Calculated properties

crystal  symmetry  system  functional  remark  result
non-crystalline In–Ga–Zn oxide with [In]:[Ga]:[Zn] = 1:3:2  -  H atom (of a hydroxyl; nearest O at 0.970 and 2.24 Å; its O has Zn at 2.00 Å (which has 4 O), Ga at 2.14 Å (5 O), In at 2.46 Å (6 O)) at interstitial H (charge -1; as a hydroxyl; nearest metals Zn at 2.7 Å, Ga at 2.7 Å, Ga at 2.9 Å, In at 2.9 Å and Ga at 3.2 Å)  LAK on r²SCAN geometries  such values missed their lab check, which had only other elements; a learned potential made the glass; metals trap two of the electrons, and in HSE06 such forms are almost never as stable as charge +1  C_Q(²H) 0.286 MHz; quadrupolar asymmetry 0.01
non-crystalline In–Ga–Zn oxide with [In]:[Ga]:[Zn] = 1:1:2  -  Zn atom (bonded to 4 O; 3.29 Å from the defect) at interstitial H (charge -1; as a hydroxyl; nearest metals Zn at 2.4 Å, Zn at 2.5 Å, Zn at 2.6 Å, Zn at 2.7 Å and In at 2.8 Å)  LAK on r²SCAN geometries  such values missed their lab check; a learned potential made the glass; it may ionize in a larger cell; metals trap two of the electrons, and in HSE06 such forms are almost never as stable as charge +1  ⁶⁷Zn NMR quadrupolar coupling parameter C_Q -20.7 MHz
Ga2O3 in the amorphous state  -  Ga atom (bonded to 4 O; 3.31 Å from the defect) at interstitial H (charge +1; as a hydroxyl; nearest metals Ga at 2.3 Å, Ga at 2.3 Å, Ga at 2.5 Å, Ga at 2.5 Å and Ga at 3.1 Å)  r2SCAN meta-GGA  not checked against measurements; a learned potential made the glass; without the cell's charged background, about 0.2 eV higher per unit of positive charge; with the core hole its sign may differ  initial-state Ga 1s binding energy relative to the average for gallium in the defect-free film 0.49 eV; change in the atom's initial-state Ga 1s binding energy on introducing the defect 0.05 eV
monoclinic ZrO2  P21/c, No. 14  O(i)–Ti(Zr), charge -1, spin 1/2, about C1 symmetry, nucleus: Zr with 7 O at 2.06 to 2.28 Å, 3.2 Å from the atom with the most spin  HSE06 hybrid DFT  this charge is never the stable one; the sign means little, as η is near 1  ⁹¹Zr quadrupole coupling constant C_Q -20.0 MHz; η_EFG 0.95
c-BN  -  Ca(B)  HSE06 hybrid DFT  this charge state isn't settled  nearest-neighbor Ca-N distance (charge state +1) 1.93 Å; off-centre displacement of the Ca atom at charge +1 0.25 Å; nearest-neighbor Ca-N distance (charge state -1) 1.94 Å; off-centre displacement of the Ca atom at charge -1 0.03 Å
thermal ALD of Ni2Al3 on Al-terminated Ni2Al3(10-11) from NiCp2, then Al(C2H5)3  -  doses: 10 Pa for 2 s then 100 Pa for 10 s, with 5 s purges  a mean-field microkinetic model on rev-vdW-DF2 (worse than guessing on published processes)  this model missed its lab check; the model has no sink for the precursor's carbon, so any that stays limits growth; the cycles deposit an excess of the co-reactant's metal, with solid C favoured; the co-reactant alone keeps depositing its own metal  net Al atom uptake per ALD cycle at 400 °C 55 atoms/nm²; net Ni atom uptake per ALD cycle at 400 °C 0.00 atoms/nm²
Si(100)-(2×1), with one H on each dimer atom  -  one impact of a neutral 50 eV Ar atom, incident at 75° from the normal, on a line that passes 1.98 Å from H 1.4 Å above the top and 1.01 Å from H 1.4 Å above the top, slab at 0 K, depths below the host's highest atom, negative above it  r²SCAN molecular dynamics  one trajectory, not a mean  ΔPE at 0.8 fs -0.01 eV; ΔPE at 5 fs 0.05 eV; ΔPE at 9.2 fs 0.21 eV; ΔPE at 13.4 fs 0.38 eV; ΔPE at 17.6 fs 0.35 eV; ΔPE at 21.8 fs 0.22 eV
amorphous Ga-Zn oxide (Ga:Zn = 5:1)  -  O atom (neighbours Ga at 1.81 Å (which has 4 O), Ga at 1.82 Å (4 O), Zn at 2.09 Å (4 O)), defect-free, quenched sample 8, 1 eV broadening, energy scale calibrated to ZnO's measured peak  LAK with a full core hole on r²SCAN geometries  not checked against measurements; a learned potential made the glass  O K-edge XANES peak height (absolute cross section, peak 1 of 2) 1.11 Mb; O K-edge absorption cross section at the 2nd of 2 peaks 0.73 Mb
Zr4Al3  P6/mmm, No. 191  antisite mixing between the sublattices, long-range order parameter S = 0.75, with 1 fully ordered and 0 fully disordered, static lattice, directionally averaged  r²SCAN + Kubo-Greenwood on PBEsol geometries  not checked against measurements  electrical resistivity in the T → 0 limit 160 micro-ohm cm
Si0.5Ge0.5(100) (2×1) reconstruction with one Cl on each atom of the dimers  -  etch step Cl(g) → Cl (on its neighbour Si), with the surface's Ge-Si parted (the first reaction of Cl• near the Ge-Si dimer bond of (*Si)2(*SiCl)GeCl), near the site: one Si atom starts bonded to Cl at 2.04, Ge at 2.38, Ge at 2.39, Ge at 2.46 Å, 1.22 nm² cell  HSE06-D3(BJ)//r²SCAN+rVV10 with a ωB97M-V cluster correction  not checked against measurements; one random arrangement of the alloy; without the halogen atom's spin-orbit coupling  reactant adsorption energy before reaction (negative means binding) -0.19 eV
WO(CH3)2F2 + Al(CH3)3 → WO(CH3)3F + Al(CH3)2F (gas-phase ligand exchange)  -  -  PW6B95-D3(BJ)//ωB97X-D3(BJ)  not checked against measurements  enthalpy change of the reaction at 298 K -56.7 kJ mol⁻¹
the gas-phase protolysis Pt(MeCp)(CH3)3 + CH3SH → Pt(CH3S)(MeCp)(CH3)2 + CH4  -  -  ωB97M-V//ωB97X-D3(BJ)  this method missed its lab check on transition metals' reaction enthalpies  enthalpy change of the reaction at 298 K -70.9 kJ mol⁻¹; molar Gibbs energy change on reaction at 100 °C and a pressure of 1 bar -55.3 kJ mol⁻¹; molar Gibbs energy change on reaction at 200 °C and a pressure of 1 bar -51.7 kJ mol⁻¹; molar Gibbs energy change on reaction at 300 °C and a pressure of 1 bar -48.2 kJ mol⁻¹; molar Gibbs energy change on reaction at 400 °C and a pressure of 1 bar -44.8 kJ mol⁻¹
reaction Ni(tmeda)Cl2* → NiCl2* + tmeda* on Ni/Si-terminated NiSi(111) precovered with 2.6 N(CH3)2 per nm²  -  1.54 nm² cell, tmeda: tetramethylethylenediamine  r²SCAN+rVV10//rev-vdW-DF2  the same calculation in rev-vdW-DF2 missed its lab check on clean surfaces' barriers; the path may rise further; any barrier to entering the layer is left out; only an estimate, as no saddle converged; may be bound too weakly, as this method favours another spin; the top lies below the separated reactants or products  E_TS relative to the gas-phase reactant -0.73 eV
CoAl  Pm-3m, No. 221  (100) equi-biaxial tensile straining with free Poisson relaxation perpendicular to the plane  r2SCAN meta-GGA  run without spin, though a magnetic state lies lower at the highest stress; past the first instability in r2SCAN  out-of-plane strain at 6% biaxial strain -3.3 %; out-of-plane strain at 8% biaxial strain -4.1 %; out-of-plane strain at 10% biaxial strain -4.9 %; out-of-plane strain at 12% biaxial strain -5.6 %; out-of-plane strain at 14% biaxial strain -6.3 %; out-of-plane strain at 16% biaxial strain -6.8 %
cubic AlAs  -  H(i)–Be(Al), charge state 0  r2SCAN meta-GGA  -  Bader charge on a single As atom at 2.4 Å from the defect centre -1.12 e; As Bader charge (mean of 3 atoms, 2.5 Å from defect centre) -2.02 e; Al Bader charge (mean of 3 atoms, 3.8 Å from defect centre) 1.99 e; Al Bader charge (mean of 4 atoms, 4.0 Å from defect centre) 1.99 e; Al Bader charge (mean of 3 atoms, 4.3 Å from defect centre) 1.99 e
NH2/NH-terminated β-Si3N4(0001) (6.0 NH2 nm⁻², 6.0 NH nm⁻²)  -  band of the twist of NH2 bonded to two Si (mixed with the Mo-N stretch of N bonded to Mo and Si; one mode per cell) at the reacting site after the step N-MoF5* + NH3 → N-MoF4(NH2)* + HF (earlier: MoF6 binds at N-H and loses F as HF; one surface proton had also moved), supercell cross-section 1.5 nm²  rev-vdW-DF2  such values missed their lab check in r2SCAN+rVV10; the product may have lower forms  harm. freq. 1110 cm-1
gas-phase dissociative ionization e⁻ + NiMe2(tmeda) → NiMe(tmeda)⁺ + CH3 + 2 e⁻  -  tmeda: tetramethylethylenediamine  B2GP-PLYP-D3(BJ)//ωB97X-D3(BJ)  not checked against measurements  thermochemical threshold at 0 K 7.61 eV
zincblende GaAs  -  Vac(As)–Si(As), net spin moment: 0 μB for charge 0, 1 μB for charge -1  DD-r²SCAN  one charge is never the lowest (negative U)  acceptor ionization energy (0/-) 1.06 eV; (0/-) level's depth below the conduction band minimum 0.29 eV
c-In2O3  -  Ti(In)–Mg(In), charge +1, spin 1/2, on the In site with 6 O at a mean 2.18 Å and the In site with 6 O at a mean 2.19 Å, about C1 symmetry, nucleus: O with 1 Ti at 1.93 Å, 1 In at 2.36 Å and 1 Mg at 2.48 Å, with the most spin  HSE06 hybrid DFT  a lower, rearranged state exists  a_iso(¹⁷O) -57.3 MHz; anisotropic ¹⁷O hyperfine coupling constant b (A∥ = a + 2b) -101 MHz; ¹⁷O nuclear quadrupole coupling e²Qq/h -10.3 MHz; η_EFG 0.22; net unpaired spin inside the atomic Voronoi polyhedron 0.656 electrons; atomic s spin population ρ_s (PAW sphere) 0.012 electrons
SiH4* → SiH3* + H* step on Co/Si-terminated CoSi(100) carrying 1.3 preadsorbed N,N'-diisopropylacetamidinate (iPr-amd) ligands per nm²  -  1.56 nm² cell, iPr-amd: N,N'-diisopropylacetamidinate  r²SCAN+rVV10//rev-vdW-DF2  the same calculation in rev-vdW-DF2 missed its lab check on clean surfaces' barriers; the saddle has no imaginary mode on a rigid slab; the saddle is mainly another motion than the bond's breaking; the slab's lower magnetic state isn't used; the clean surface's value is doubtful; the clean surface's cell may differ in width  transition-state destabilization relative to the clean surface, both energies referenced to the gas (positive = less stable) -0.13 eV
bare (101) surface of anatase TiO2  -  F atom (bonded to Mo; F-Mo 1.84 Å; one of 2 alike) of intact adsorbed MoF6, θ = 0.86 nm⁻²  PBEsol ΔSCF on r²SCAN+rVV10 geometries  not checked against measurements; at best metastable, as a reacted form is lower  F 1s XPS chemical shift referenced to the F atom bonded to Mo in the free MoF6 molecule -2.82 eV
a shorted capacitor of tetragonal (P4mm) PbZr0.5Ti0.5O3 (001) between Ir(001) electrodes  -  17 cation planes thick, ending in (Zr,Ti)O2, ordered alloy, fcc Ir strained to fit the film, abrupt single-domain model  PBEsol with a finer k-mesh on r²SCAN+rVV10 geometries  the same calculation in r2SCAN+rVV10 missed its lab check; carriers spilled into the film in r2SCAN+rVV10, so barriers and fields reflect a pinned band edge, not the interface; includes any change in the interface's bonding  Φ_n(P away from electrode) − Φ_n(P toward electrode) 1.05 eV
initially bare 4H-SiC(11-20) slab + 1.9 Cl nm⁻²  -  1.07 nm^2 surface supercell  r²SCAN+rVV10  this method missed its lab check on level shifts  energy of the highest occupied electronic state in the slab's upper half, with the vacuum level at zero -5.89 eV; E_LUMO − E_vac for the upper half of the slab -5.03 eV
A-La2O3  -  Sr(La)–Hf(La), charge -2, on the O site with 4 La at 2.37 to 2.45 Å, atom: O with 1 Hf at 2.16 Å, 3 La at 2.59 to 2.79 Å and 1 Sr at 2.88 Å, 2.2 Å from the defect  r²SCAN ΔSCF  such values missed their lab check  O 1s binding energy shift with respect to the corresponding site in the pristine bulk 0.24 eV; O 1s BE shift referenced to the mean over O sites in the pristine host -0.02 eV; initial-state O 1s binding-energy shift with respect to the corresponding site in the pristine crystal 0.06 eV; final-state relaxation contribution to the O 1s BE shift from the perfect-lattice value at the same site 0.18 eV
near-interfacial nitrogen vacancy in the Al2O3/GaN(0001) system  -  3.5 Å into the GaN from interface 2, the N face, (000-1), of GaN against Al2O3, total charge +2, reaction: H in the N vacancy → the vacancy + H on a nearby anion  HISS + transition-state theory with a kT/h prefactor  one path at one site in one model; not checked against measurements  order of magnitude, log10(k/s⁻¹), of the forward rate with zero-point vibrational energy correction at 125 °C -21.7; order of magnitude, log10(k/s⁻¹), of the forward rate with zero-point vibrational energy correction at 400 °C -7.3; log10 k_−1 (k_−1 in s⁻¹, reverse step, ZPE-corrected) at 125 °C -4.2; log10 k_−1 (k_−1 in s⁻¹, reverse step, ZPE-corrected) at 400 °C 3.0
CdS  F-43m, No. 216  mode I cleavage on (111), interlayer spacing 2.54 Å at the cut, Cd termination on one face and S on the other  PBEsol on rescaled r²SCAN geometries  not checked against measurements; may depend on the slab's thickness  work of cleavage into two relaxed (1×1) surfaces 2.13 J m-2; unrelaxed work of separation (both surfaces combined) 2.24 J m-2
dissociation of adsorbed cyclo[C(CH3)(SiH)CHCHCHCH] into adsorbed MeCp and adsorbed SiH on Si-terminated HfSi(210), with axes b < c < a  -  -  RPBE//rev-vdW-DF2  not checked against measurements  Δ_rE for separately adsorbed species -0.45 eV
WSe2  -  recoiling W atom, 2H polytype, bonded to 6 Se, 150-atom cell at 0 K, at r2SCAN+rVV10's lattice, kicked about 3° off the line of one of its bonds, towards that neighbour, 3° from pointing at a bonded neighbour, 131° from the c axis, on a line that passes 0.1 Å from the Se atom 2.5 Å ahead, one trajectory after a recoil of 17.2 eV  r²SCAN molecular dynamics  -  kinetic energy of the primary knock-on atom at 92.72 fs 0.31 eV; kinetic energy of the primary knock-on atom at 141.89 fs 0.04 eV; kinetic energy of the primary knock-on atom at 209.39 fs 0.93 eV; kinetic energy of the primary knock-on atom at 314.12 fs 2.15 eV; kinetic energy of the primary knock-on atom at 469.79 fs 0.16 eV; kinetic energy of the primary knock-on atom at 709.79 fs 0.05 eV
elementary step N2H4* → 2 NH2* over Mo(110) in the presence of 2.3 coadsorbed acac ligands per nm²  -  1.75 nm² cell, acac: acetylacetonate  harmonic transition-state theory on RPBE//rev-vdW-DF2  the layer has a lower arrangement that the search missed; any barrier to entering the layer is left out  log10(reaction probability per collision from the gas) at 300 °C, site blocking by the layer ignored -2.9
gas-phase dissociative ionization e⁻ + SeMe(NiPr2) → Se(NiPr2) + CH3⁺ + 2 e⁻  -  -  CCSD(T)//ωB97X-D3(BJ)  not checked against measurements  thermochemical threshold at 0 K 11.94 eV
Pt at the coincidence interface of Mo(110) with Ti-terminated TiN(111)  -  substituting on the most compressed Mo site, one solute atom per 0.98 nm², matched at 14:13 surface cells, rotated by 0.8°, TiN strained by 0.2% and -2.7%  r2SCAN meta-GGA  not checked against measurements; an idealized interface, with no sites tried inside the TiN  energy change on moving the solute from a substitutional site in bulk Mo to the segregation site -0.04 eV
α-cristobalite SiO2(101) with 4.9 single silanols per nm²  -  reaction Si-O-H* + SiMe3(NMe2) → Si-O-SiMe3* + HNMe2 (next cycle's ligand exchange; following O-H* + SiCl4 → O-SiCl3* + HCl and then O-SiCl3* + H2O → O-SiCl2(OH)* + HCl and then O-SiCl2(OH)* + H2O → O-SiCl(OH)2* + HCl and then O-SiCl(OH)2* + H2O → O-Si(OH)3* + HCl; the grafted Si is bonded to one O of the surface), 1.63 nm² cell  HSE06-D3(BJ)//r²SCAN+rVV10  not checked against measurements  E_ads before reaction (negative = bound) -0.98 eV; E_rxn (non-interacting reactants to non-interacting products) -1.01 eV; energy of reaction ΔE_r at the most favourable site studied (reactants and products both separated) -1.07 eV; ΔE_rxn from separated reactants to products still adsorbed on the surface -1.34 eV; energy of desorption of the volatile reaction product 0.33 eV